r2SCAN gives fluorine replacing oxygen in sinoite (disilicon dinitride oxide) (charge +1) (remark: such values missed their lab check) an initial-state N 1s binding-energy shift from the perfect crystal (mean over 4 atoms 2.7 Å from the defect's centre) of 1.03 eV, an initial-state N 1s binding-energy shift from the perfect crystal (mean over 2 atoms 2.8 Å from the defect's centre) of 1.00 eV, an initial-state O 1s binding-energy shift from the perfect crystal (mean over 2 atoms 3.3 Å from the defect's centre) of 0.67 eV and an initial-state N 1s binding-energy shift from the perfect crystal (mean over 2 atoms 3.6 Å from the defect's centre) of 0.62 eV.
r2SCAN predicts that As on Si's site in beta-Si3N4 [P63/m] (charge +1) (remark: such values missed their lab check) has an initial-state N 1s binding-energy shift from the perfect crystal (one atom 1.8 Å from the defect's centre, the lower in value of 2 sorts there) of 1.49 eV, an initial-state N 1s binding-energy shift from the perfect crystal (mean over 3 atoms 1.8 Å from the defect's centre, the higher in value of 2 sorts there) of 1.57 eV, an initial-state N 1s binding-energy shift from the perfect crystal (one atom 3.1 Å from the defect's centre) of 0.61 eV, an initial-state N 1s binding-energy shift from the perfect crystal (one atom 3.3 Å from the defect's centre) of 0.59 eV and an initial-state N 1s binding-energy shift from the perfect crystal (one atom 3.4 Å from the defect's centre) of 0.54 eV.
r2SCAN predicts that an aluminum interstitial in wurtzite aluminum nitride [P6_3mc] (charge +1) (remark: such values missed their lab check) has an initial-state N 1s binding-energy shift from the perfect crystal (one atom 1.8 Å from the defect's centre) of 0.62 eV, an initial-state N 1s binding-energy shift from the perfect crystal (mean over 2 atoms 1.9 Å from the defect's centre) of 1.59 eV, an initial-state N 1s binding-energy shift from the perfect crystal (mean over 2 atoms 2.9 Å from the defect's centre, the lower in value of 2 sorts there) of -0.06 eV, an initial-state N 1s binding-energy shift from the perfect crystal (one atom 2.9 Å from the defect's centre, the higher in value of 2 sorts there) of 0.47 eV and an initial-state N 1s binding-energy shift from the perfect crystal (mean over 2 atoms 3.5 Å from the defect's centre) of 0.65 eV.
r2SCAN gives oxygen replacing nitrogen complexed with a vacancy on the boron sublattice in h-boron nitride [P6_3/mmc] (at the measured lattice, charge -2) (remark: such values missed their lab check) an initial-state N 1s binding-energy shift from the perfect crystal (mean over 2 atoms 2.3 Å from the defect's centre) of -2.96 eV, an initial-state N 1s binding-energy shift from the perfect crystal (one atom 2.5 Å from the defect's centre) of -1.30 eV, an initial-state N 1s binding-energy shift from the perfect crystal (one atom 2.6 Å from the defect's centre) of -1.28 eV, an initial-state N 1s binding-energy shift from the perfect crystal (one atom 3.0 Å from the defect's centre) of -2.11 eV, an initial-state N 1s binding-energy shift from the perfect crystal (one atom 3.1 Å from the defect's centre, the lower in value of 2 sorts there) of -2.11 eV and an initial-state N 1s binding-energy shift from the perfect crystal (mean over 2 atoms 3.1 Å from the defect's centre, the higher in value of 2 sorts there) of -1.17 eV.